Computed values

Task: estimate the HSE result for NaCu3S2 (Cmme).
Answer: magnetization M 0.0 μB/atom

Task: estimate the r²SCAN result for Li3Al2H8(BH4) (P21).
Answer: magnetization M 0.0 μB/atom